Simulation summary

Formula	Symmetry	Method	V/N [Å^3/atom]
ordered In$_{0.5}$Ga$_{0.5}$Se	P4/mmm	SCAN	22.9